Computed values

Boltzmann equation in PET-OMat, on a structure that the potential relaxed and DFT didn't gives Sr3UO6 [R3, no. 146] (temperature: 300) a direction-averaged lattice thermal conductivity at 300 K from the phonon BTE with a machine-learning interatomic potential of 2.72 W/m·K, a BTE-calculated κ_latt in the direction of easiest heat flow at 300 K (ML interatomic potential) of 3.03 W/m·K, a smallest eigenvalue of κ_lat (ML potential, phonon BTE, T = 300 K) of 2.08 W/m·K, a ratio of κ_L along the most conductive direction to that along the least conductive at 300 K (Boltzmann transport, ML interatomic potential) of 1.46, a mean lattice contribution to the thermal conductivity at 300 K with all elements monoisotopic (Boltzmann equation, machine-learnt potential) of 2.72 W/m·K and an avg. phonon linewidth/frequency (300 K, BTE, ML potential) of 4.0 %.
Boltzmann equation in PET-MAD, on a structure that the potential relaxed and DFT didn't gives LuTaO4 [C2/m, no. 12] (temperature: 300) a direction-averaged lattice thermal conductivity at 300 K from the phonon BTE with a machine-learning interatomic potential of 5.99 W/m·K, a BTE-calculated κ_latt in the direction of easiest heat flow at 300 K (ML interatomic potential) of 9.58 W/m·K, a smallest eigenvalue of κ_lat (ML potential, phonon BTE, T = 300 K) of 3.88 W/m·K, a ratio of κ_L along the most conductive direction to that along the least conductive at 300 K (Boltzmann transport, ML interatomic potential) of 2.47, a mean lattice contribution to the thermal conductivity at 300 K with all elements monoisotopic (Boltzmann equation, machine-learnt potential) of 5.99 W/m·K and an avg. phonon linewidth/frequency (300 K, BTE, ML potential) of 2.5 %.
Boltzmann equation in PET-MAD, on a structure that the potential relaxed and DFT didn't predicts that CsCu3O2 [P-3m1, no. 164] (temperature: 300) has a direction-averaged lattice thermal conductivity at 300 K from the phonon BTE with a machine-learning interatomic potential of 1.26 W/m·K, a BTE-calculated κ_latt in the direction of easiest heat flow at 300 K (ML interatomic potential) of 1.59 W/m·K, a smallest eigenvalue of κ_lat (ML potential, phonon BTE, T = 300 K) of 0.60 W/m·K, a ratio of κ_L along the most conductive direction to that along the least conductive at 300 K (Boltzmann transport, ML interatomic potential) of 2.63, a mean lattice contribution to the thermal conductivity at 300 K with all elements monoisotopic (Boltzmann equation, machine-learnt potential) of 1.27 W/m·K and an avg. phonon linewidth/frequency (300 K, BTE, ML potential) of 3.7 %.
Boltzmann equation in PET-MAD, on a structure that the potential relaxed and DFT didn't predicts that LaPaN2Se [I4mm, no. 107] (temperature: 300) has a direction-averaged lattice thermal conductivity at 300 K from the phonon BTE with a machine-learning interatomic potential of 7.32 W/m·K, a BTE-calculated κ_latt in the direction of easiest heat flow at 300 K (ML interatomic potential) of 10.17 W/m·K, a smallest eigenvalue of κ_lat (ML potential, phonon BTE, T = 300 K) of 1.62 W/m·K, a ratio of κ_L along the most conductive direction to that along the least conductive at 300 K (Boltzmann transport, ML interatomic potential) of 6.28, a mean lattice contribution to the thermal conductivity at 300 K with all elements monoisotopic (Boltzmann equation, machine-learnt potential) of 7.36 W/m·K and an avg. phonon linewidth/frequency (300 K, BTE, ML potential) of 1.8 %.